DFT results

With r2SCAN+rVV10, we obtain for I-43d Sc4C3 (100) on I4/mmm calcium peroxide (001) a work of separation of 7.66 J/m², a shortest distance across of 1.47 Å and an interface dipole of -0.515 eV.